First-principles data

Within PBEsol on HSE06 geometries, Co_{i} in hexagonal GaN (spin-3/2 defect with charge +2 in a roughly C_3v configuration) is found to have a total cobalt spin population of 2.20 electrons, a total gallium spin population of 0.09 electrons and a total nitrogen spin population of 0.71 electrons.

Co_{i} in monoclinic HfO2 (P2_1/c) (charge state 0, total spin 1/2, approximate point group C1) was studied in PBEsol on HSE06 geometries, where its total cobalt spin population equals 1.06 electrons, its total hafnium spin population equals -0.11 electrons and its total oxygen spin population equals 0.06 electrons.

Co_{Ga} in GaInO4Zn (P2/m) (Ga/Zn row ordering, q = +1, S = 3/2, near-Cs symmetry) was studied in r²SCAN on HSE06 geometries (remark: the ground state is unsure), where its total cobalt spin population equals 2.28 electrons, its total gallium spin population equals 0.01 electrons, its total indium spin population equals 0.00 electrons, its total oxygen spin population equals 0.66 electrons and its total zinc spin population equals 0.05 electrons.

Co_{i} in diamond cubic Si (charge state +1, S = 1, approximately T_d symmetry) was studied in HSE06, where its total cobalt spin population equals 1.81 electrons and its total silicon spin population equals 0.19 electrons.

Within r²SCAN on HSE06 geometries, Co on Zn's site in wurtzite ZnO (P63mc) (charge +1, spin 2, about Cs symmetry) is found to have a total cobalt spin population of 3.00 electrons, a total oxygen spin population of 0.91 electrons and a total zinc spin population of 0.09 electrons.